Relaxed structures from a DFT study of La on Hf's site next to N on O's site in HfO2 (Pca21); at a 4-fold site of O

They can include metastable forms, forms that only their symmetry keeps from distorting, and reference structures, such as a clean host or a free molecule. Many lattices were held, and may come from another functional. Learned potentials proposed many of the starting structures, and made any amorphous part.

A supercell with the defect (31 Hf, 1 La, 1 N and 63 O atoms), relaxed in r2SCAN:
96
Lattice="10.4922 0 0 0 5.0301 10.1176 5.2461 -10.0602 0" pbc="T T T"
Hf 5.42 -8.878 0.016
Hf 10.671 -8.927 0.015
Hf 8.07 -6.193 0.005
Hf 13.312 -6.188 0.016
Hf 10.675 -3.825 0.034
Hf 2.816 -1.155 0.035
Hf 8.041 -1.176 0.021
O 6.66 -5.21 1.237
O 1.387 -0.182 1.239
O 11.889 -5.235 1.298
O 4.018 -4.806 1.253
O 9.279 -4.834 1.288
O 6.643 -0.194 1.259
O 4.026 0.198 1.277
O 9.265 0.209 1.25
O 5.937 -7.888 1.81
O 11.182 -7.906 1.813
O 8.566 -7.191 1.828
O 13.806 -7.194 1.776
O 5.938 -2.865 1.815
O 8.544 -2.168 1.818
O 11.161 -2.877 1.875
O 3.305 -2.131 1.864
Hf 5.066 -6.173 2.494
Hf 10.32 -6.205 2.529
Hf 7.702 -3.88 2.514
Hf 12.926 -3.842 2.528
Hf 5.051 -1.179 2.536
Hf 10.311 -1.169 2.541
Hf 7.677 1.19 2.503
Hf 2.432 1.173 2.558
O 8.956 0.083 3.71
O 6.455 -5.229 3.769
O 11.724 -5.233 3.793
O 9.089 -4.848 3.787
O 3.835 -4.736 3.78
O 1.296 -0.311 3.758
O 6.414 -0.181 3.765
O 3.854 0.226 3.809
O 14.957 -7.034 4.222
O 7.226 -7.85 4.31
O 7.141 -2.953 4.343
O 9.731 -2.211 4.323
O 7.177 2.139 4.345
O 9.83 -7.147 4.387
O 12.414 -2.892 4.4
O 4.564 -2.139 4.376
Hf 7.902 -1.2 4.915
Hf 8.039 -6.189 5.043
Hf 13.27 -6.184 5.012
Hf 5.381 -3.893 5.042
Hf 10.651 -3.855 5.029
Hf 2.793 -1.159 5.06
Hf 5.395 1.183 5.066
La 10.501 1.172 5.214
O 6.602 -5.262 6.322
O 11.869 -5.269 6.332
O 14.478 -4.888 6.32
O 9.212 -4.73 6.34
O 6.57 -0.207 6.276
O 4.025 0.208 6.34
N 9.09 -0.428 6.506
O 12.013 -0.263 6.481
O 8.696 2.665 6.754
O 6.009 -2.867 6.856
O 11.168 -2.925 6.872
O 3.368 -2.216 6.874
O 5.964 2.158 6.916
O 3.349 2.905 6.876
O 8.562 -1.787 6.977
O 0.784 2.17 7.218
Hf 10.322 -6.183 7.579
Hf 15.546 -6.206 7.63
Hf 7.645 -3.905 7.615
Hf 12.942 -3.887 7.569
Hf 5.068 -1.18 7.567
Hf 7.667 1.089 7.608
Hf 2.527 1.2 7.66
Hf 10.56 -1.256 7.777
O 6.505 -5.205 8.823
O 14.334 -4.831 8.845
O 6.493 -0.224 8.841
O 11.735 -5.23 8.856
O 9.11 -4.82 8.86
O 3.91 0.188 8.867
O 9.158 0.236 8.92
O 11.799 -0.146 8.959
O 12.367 -2.806 9.329
O 7.183 -2.865 9.393
O 4.551 -2.168 9.403
O 7.199 2.149 9.405
O 4.574 2.886 9.411
O 9.802 -2.183 9.483
O 9.82 2.93 9.474
O 2.005 2.144 9.563
Hf 5.44 1.181 10.111

A supercell with the defect (31 Hf, 1 La, 1 N and 63 O atoms), relaxed in HSE06:
96
Lattice="10.4922 0 0 0 5.0301 10.1176 5.2461 -10.0602 0" pbc="T T T"
Hf 5.419 -8.873 0.026
Hf 10.669 -8.923 0.022
Hf 8.072 -6.199 0.011
Hf 13.312 -6.189 0.019
Hf 10.673 -3.826 0.044
Hf 2.818 -1.165 0.047
Hf 8.042 -1.181 0.028
O 6.673 -5.202 1.239
O 1.403 -0.17 1.24
O 11.902 -5.226 1.304
O 4.03 -4.819 1.257
O 9.291 -4.846 1.296
O 6.659 -0.181 1.262
O 4.042 0.183 1.281
O 9.281 0.194 1.254
O 5.947 -7.877 1.798
O 11.192 -7.894 1.801
O 8.579 -7.203 1.815
O 13.817 -7.208 1.757
O 5.946 -2.855 1.803
O 8.555 -2.18 1.808
O 11.172 -2.866 1.864
O 3.316 -2.145 1.854
Hf 5.067 -6.178 2.503
Hf 10.321 -6.209 2.538
Hf 7.702 -3.878 2.521
Hf 12.927 -3.841 2.54
Hf 5.055 -1.185 2.544
Hf 10.314 -1.174 2.549
Hf 7.679 1.196 2.508
Hf 2.436 1.177 2.564
O 8.951 0.081 3.712
O 6.443 -5.217 3.773
O 11.714 -5.224 3.801
O 9.079 -4.856 3.794
O 3.826 -4.745 3.788
O 1.289 -0.301 3.76
O 6.408 -0.175 3.771
O 3.845 0.217 3.813
O 14.936 -7.051 4.206
O 7.216 -7.835 4.294
O 7.13 -2.936 4.329
O 9.724 -2.217 4.317
O 7.163 2.149 4.332
O 9.819 -7.158 4.375
O 12.403 -2.883 4.389
O 4.554 -2.148 4.366
Hf 7.903 -1.194 4.921
Hf 8.039 -6.194 5.049
Hf 13.271 -6.189 5.02
Hf 5.382 -3.888 5.049
Hf 10.65 -3.851 5.039
Hf 2.792 -1.162 5.066
Hf 5.394 1.185 5.075
La 10.503 1.17 5.216
O 6.609 -5.256 6.324
O 11.876 -5.259 6.339
O 14.487 -4.899 6.325
O 9.217 -4.734 6.35
O 6.577 -0.196 6.28
O 4.033 0.198 6.343
N 9.094 -0.421 6.509
O 12.019 -0.254 6.484
O 8.701 2.656 6.745
O 6.024 -2.859 6.846
O 11.177 -2.912 6.863
O 3.378 -2.227 6.862
O 5.972 2.167 6.905
O 3.36 2.895 6.865
O 8.578 -1.76 6.959
O 0.796 2.183 7.195
Hf 10.323 -6.188 7.588
Hf 15.544 -6.215 7.636
Hf 7.635 -3.921 7.629
Hf 12.942 -3.884 7.578
Hf 5.07 -1.185 7.573
Hf 7.668 1.089 7.614
Hf 2.525 1.204 7.666
Hf 10.559 -1.253 7.778
O 6.489 -5.197 8.826
O 14.32 -4.844 8.85
O 6.486 -0.215 8.843
O 11.721 -5.219 8.862
O 9.095 -4.837 8.868
O 3.901 0.179 8.87
O 9.149 0.227 8.93
O 11.789 -0.139 8.963
O 12.36 -2.795 9.318
O 7.175 -2.858 9.381
O 4.544 -2.179 9.39
O 7.191 2.158 9.396
O 4.566 2.871 9.4
O 9.792 -2.196 9.464
O 1.993 2.153 9.549
O 9.811 2.915 9.46
Hf 5.442 1.181 10.116

A supercell with the defect (31 Hf, 1 La, 1 N and 63 O atoms), relaxed in PBEsol:
96
Lattice="10.4922 0 0 0 5.0301 10.1176 5.2461 -10.0602 0" pbc="T T T"
Hf 5.422 -8.879 0.013
Hf 10.672 -8.929 0.014
Hf 8.071 -6.192 0.001
Hf 13.315 -6.187 0.013
Hf 10.676 -3.825 0.035
Hf 2.819 -1.154 0.035
Hf 8.043 -1.175 0.019
O 6.659 -5.212 1.242
O 1.386 -0.184 1.246
O 11.887 -5.237 1.301
O 4.017 -4.805 1.258
O 9.278 -4.833 1.291
O 6.643 -0.195 1.264
O 4.025 0.199 1.283
O 9.264 0.211 1.255
O 5.938 -7.887 1.802
O 11.183 -7.907 1.81
O 8.564 -7.191 1.827
O 13.807 -7.193 1.773
O 5.939 -2.865 1.812
O 8.546 -2.167 1.815
O 11.161 -2.878 1.874
O 3.306 -2.131 1.861
Hf 5.065 -6.175 2.494
Hf 10.317 -6.206 2.526
Hf 7.701 -3.88 2.512
Hf 12.925 -3.845 2.526
Hf 5.051 -1.179 2.535
Hf 10.31 -1.166 2.542
Hf 7.678 1.19 2.504
Hf 2.428 1.173 2.559
O 8.96 0.087 3.716
O 6.455 -5.231 3.775
O 11.724 -5.236 3.796
O 9.088 -4.848 3.79
O 3.835 -4.74 3.784
O 1.291 -0.308 3.767
O 6.415 -0.181 3.771
O 3.853 0.226 3.814
O 14.957 -7.047 4.22
O 7.215 -7.854 4.311
O 7.141 -2.954 4.339
O 9.728 -2.211 4.322
O 7.174 2.139 4.343
O 9.825 -7.148 4.383
O 12.413 -2.893 4.395
O 4.562 -2.139 4.373
Hf 7.904 -1.197 4.915
Hf 8.037 -6.192 5.04
Hf 13.275 -6.185 5.01
Hf 5.383 -3.892 5.04
Hf 10.652 -3.859 5.024
Hf 2.793 -1.159 5.058
Hf 5.397 1.184 5.065
La 10.499 1.163 5.225
O 6.601 -5.262 6.328
O 11.869 -5.271 6.335
O 14.478 -4.886 6.324
O 9.212 -4.729 6.345
O 6.574 -0.206 6.281
O 4.027 0.209 6.344
N 9.096 -0.426 6.506
O 12.015 -0.26 6.485
O 8.699 2.666 6.749
O 6.016 -2.863 6.849
O 11.169 -2.924 6.864
O 3.371 -2.215 6.871
O 5.966 2.158 6.913
O 3.351 2.906 6.872
O 8.565 -1.761 6.984
O 0.787 2.172 7.21
Hf 10.321 -6.181 7.576
Hf 15.543 -6.206 7.626
Hf 7.642 -3.911 7.615
Hf 12.94 -3.888 7.565
Hf 5.069 -1.179 7.566
Hf 7.669 1.089 7.603
Hf 2.528 1.201 7.66
Hf 10.566 -1.258 7.781
O 6.507 -5.208 8.828
O 14.335 -4.828 8.85
O 6.493 -0.224 8.846
O 11.737 -5.23 8.86
O 9.112 -4.819 8.865
O 3.911 0.189 8.872
O 9.159 0.234 8.921
O 11.8 -0.141 8.964
O 12.362 -2.801 9.32
O 7.181 -2.866 9.387
O 4.549 -2.168 9.399
O 7.202 2.147 9.403
O 4.574 2.887 9.407
O 9.801 -2.183 9.486
O 9.82 2.93 9.468
O 2.004 2.144 9.561
Hf 5.443 1.18 10.109

A supercell with the defect (31 Hf, 1 La, 1 N and 63 O atoms), relaxed in RPBE:
96
Lattice="10.4922 0 0 0 5.0301 10.1176 5.2461 -10.0602 0" pbc="T T T"
Hf 5.424 -8.882 0.002
Hf 10.673 -8.929 0.003
Hf 13.317 -6.189 0.01
Hf 10.68 -3.824 0.019
Hf 8.041 -1.171 0.013
Hf 2.817 -1.147 0.022
O 6.644 -5.224 1.231
O 4.004 -4.789 1.246
O 1.368 -0.198 1.236
O 9.245 0.232 1.244
O 11.871 -5.25 1.286
O 9.263 -4.815 1.273
O 6.623 -0.21 1.252
O 4.005 0.22 1.269
O 5.92 -7.904 1.823
O 11.163 -7.924 1.835
O 8.544 -7.169 1.849
O 13.788 -7.169 1.807
O 5.922 -2.882 1.836
O 8.523 -2.142 1.843
O 11.142 -2.895 1.891
O 3.286 -2.11 1.881
Hf 5.066 -6.171 2.487
Hf 10.316 -6.201 2.515
Hf 7.701 -3.881 2.505
Hf 12.924 -3.845 2.512
Hf 5.047 -1.173 2.523
Hf 10.311 -1.161 2.531
Hf 7.676 1.186 2.495
Hf 2.425 1.173 2.554
O 8.975 0.103 3.712
O 6.474 -5.245 3.763
O 11.737 -5.247 3.78
O 9.104 -4.835 3.776
O 3.849 -4.726 3.767
O 1.297 -0.315 3.758
O 6.426 -0.19 3.754
O 3.866 0.238 3.801
O 7.233 -7.879 4.342
O 14.993 -7.02 4.251
O 9.748 -2.194 4.338
O 9.844 -7.128 4.405
O 7.166 -2.98 4.372
O 12.431 -2.909 4.416
O 4.583 -2.123 4.393
O 7.198 2.12 4.367
Hf 7.909 -1.202 4.902
Hf 8.036 -6.189 5.031
Hf 13.275 -6.182 5
Hf 5.382 -3.896 5.033
Hf 10.653 -3.86 5.016
Hf 2.793 -1.157 5.049
Hf 5.398 1.183 5.055
La 10.498 1.166 5.215
O 6.587 -5.282 6.318
O 11.859 -5.285 6.321
O 14.466 -4.872 6.314
O 9.199 -4.719 6.326
O 6.561 -0.222 6.267
O 4.012 0.224 6.331
N 9.08 -0.417 6.499
O 11.996 -0.271 6.465
O 8.684 2.682 6.765
O 5.992 -2.883 6.871
O 11.149 -2.946 6.89
O 3.352 -2.196 6.894
O 5.948 2.141 6.934
O 3.326 2.924 6.897
O 8.548 -1.774 6.995
O 11.244 2.135 7.246
Hf 10.321 -6.18 7.567
Hf 15.545 -6.205 7.619
Hf 7.648 -3.904 7.598
Hf 12.941 -3.89 7.558
Hf 5.068 -1.175 7.558
Hf 7.671 1.088 7.594
Hf 2.527 1.196 7.649
Hf 10.558 -1.251 7.765
O 6.526 -5.223 8.817
O 11.753 -5.248 8.846
O 9.128 -4.799 8.847
O 14.353 -4.815 8.837
O 6.505 -0.237 8.836
O 11.817 -0.16 8.949
O 3.924 0.203 8.859
O 9.174 0.25 8.902
O 7.2 -2.88 9.403
O 12.39 -2.833 9.356
O 4.568 -2.15 9.422
O 7.22 2.131 9.422
O 4.592 2.911 9.432
O 9.822 -2.159 9.508
O 9.838 2.955 9.499
O 2.026 2.126 9.582
Hf 8.069 -1.156 10.111
Hf 5.442 1.183 10.102
